Computed values

At the revTPSS level, MnFePt₆ (P4/mmm) shows a spin polarization near the Fermi level of 1.94 % and a maximum local spin moment of 3.837 μB.
At the PBEsol level, CaCu5-type lanthanum pentanickel ((112̄0) plane strained biaxially by +3%) shows a spin polarization near the Fermi level of -31.82 %, a maximum local spin moment of 0.329 μB, a strain energy of 17.28 meV/atom and an average in-plane stress (σxx + σyy)/2 (tensile > 0) of 6.629 GPa.